First-principles data

Task: estimate the PBEsol result for Al2GaAs2Sb (I-4m2).
Answer: a 4.132 Å, c-axis lattice parameter 17.51 Å, density 4.392 g/cc and mean NN distance 2.507 Å